Simulation summary

| compound | symmetry | functional | equilibrium volume V$_0$ from ML force field relaxation only (no DFT relaxation) [Å³/atom] | formation energy from a machine-learning potential on its own relaxed structure without DFT relaxation [eV atom⁻¹] | MLIP energy above competing phases (MLIP-relaxed structure, no DFT relaxation) [meV per atom] |
|---|---|---|---|---|---|
| NiZrO3 | Pnma | a learned potential, on a structure that the potential relaxed and DFT didn't | 10.24 | -2.714 | 63 |
| Pd2NbTe2 | P21/m | a learned potential, on a structure that the potential relaxed and DFT didn't | 19.94 | -0.371 | 132 |
| FeSbTe | P21/c | a learned potential, on a structure that the potential relaxed and DFT didn't | 20.23 | -0.164 | -19 |
| CoPd$_3$S | No. 9 | a learned potential, on a structure that the potential relaxed and DFT didn't | 13.89 | -0.142 | 98 |
| LaYRuAl4Si2 | I4mm | a learned potential, on a structure that the potential relaxed and DFT didn't | 19.46 | -0.649 | 65 |
| SrB$_2$C | No. 166 | a learned potential, on a structure that the potential relaxed and DFT didn't | 13.00 | -0.165 | 219 |
| GaHfSbO6 | Pna21 | a learned potential, on a structure that the potential relaxed and DFT didn't | 11.11 | -2.302 | 293 |
| La2CoSb3 | P-1 | a learned potential, on a structure that the potential relaxed and DFT didn't | 27.58 | -0.927 | 99 |